compound	symmetry	functional	result
Mg2TiSiO6	R-3	r²SCAN	mass density 3.86 g/cm³; E_compound − E_competing phases 90 meV per atom; E_coh 6.05 eV atom⁻¹
LiPt2Al4	R-3m	r²SCAN	net magnetic moment μ 0.00 Bohr magnetons per atom
K4BeSb2	R-3m	r²SCAN	formation energy per atom -0.50 eV atom⁻¹
NiCuAu2	Fm-3m	r²SCAN	theoretical electronic band gap 0.00 eV
K2Na2Se3S3	P1	an optimally tuned hybrid (PBE-based, with a spin-orbit correction)	theoretical band gap indirectness (E_dir − E_g) from the optimally tuned hybrid 0.12 eV
Pt2O3F2	C2/m	r²SCAN	formation energy per atom -0.86 eV atom⁻¹
Sr3Cd6Sb4P2	C2/m	r²SCAN+rVV10	highest hole effective mass in any crystal direction 1.21 mₑ; energy separation to the next band at the valence band maximum 0.06 eV; smallest vertical gap to the next band up among states near the conduction band edge 0.33 eV; smallest energy separation to the next band among states near the valence band maximum 0.00 eV; larger of the average electron and hole effective masses 0.36 mₑ; contrast between the preferred directions of electrons and holes 39.3
Li2ZrTeO6	R-3	r²SCAN	mass density 5.04 g/cm³; E_coh 5.11 eV atom⁻¹